crystal	symmetry	method	density of states at the Fermi energy [per eV per atom]
Al1 Ca2 Zn1	P4/mmm, #123	r²SCAN	0.53
Ba1 Bi2 Cs2 In1	Pmc2<sub>1</sub>, #26	r2SCAN+rVV10	0.17
Ba4 Zn3	I4/mmm, #139	r2SCAN+rVV10	0.66
Cr1 Nb6 V1	I4/mmm, #139	r²SCAN	1.12
Cu3 Ge4 La2 Sc1	P-4m2, #115	r²SCAN	0.14
Ni3Zn7	C2/m	r²SCAN	0.38
Ru1 Sc2 Zr1	Immm, #71	r²SCAN	0.67
Ge6 Os7 Sc4	Im-3m, #229	r²SCAN	0.87
Au1 Er1 Sn1	P6<sub>3</sub>mc, #186	r²SCAN	0.11
Ta2Fe5GaB2	P4/mbm	r²SCAN	0.45
La3 Ni1	Pnma, #62	r²SCAN	0.88
BaSr3Ag4	Pm	r²SCAN	0.56
Ga2 Ir1 Ni9	P4/mmm, #123	r²SCAN	0.91
LaAg2Sn2	P21/m	r²SCAN	0.41
Ir2 Pd1 Ta1	P4/mmm, #123	r²SCAN	0.67
La4Pt3Ag	Pmm2	r²SCAN	0.79
Ge2 Ir1 La1 Pt1	P4/nmm, #129	r²SCAN	0.35
Hf1 Ir2 Si2	P4/nmm, #129	r²SCAN	0.46
Ge3 Pt1 V12	Pmmm, #47	r²SCAN	1.03
Pd2 Sn2 Sr1	C2/m, #12	r²SCAN	0.37
Fe2 Ni2 Pd3	C2/m, #12	r²SCAN	0.75
B1 Co1 Rh2 Sc1	P4/mmm, #123	r²SCAN	0.28
Al1 Ti1 V1	P6<sub>3</sub>/mmc, #194	r²SCAN	0.39
Mg1 Sc1 Zr2	P4/mmm, #123	r²SCAN	1.27